Compound & System & Theory & Remark & Average length of the stretching bonds [Å] \\
\hline
OH-terminated α-cristobalite SiO$_{2}$(101) with 4.9 single Si-OH groups per nm² & band of the Si-O stretch of OH bonded to Ru and Si (one mode per cell) at the reacting site before the step O-Ru(EtCp)* + N2H4 → O-Ru(NHNH2)* + EtCpH (earlier: Ru(EtCp)(dmpd) binds at O-H and loses dmpd as Hdmpd; dmpd = 2,4-dimethylpentadienyl), 1.6 nm² supercell & DFT-PBEsol & another conformer than in r2SCAN+rVV10 & 1.667 \\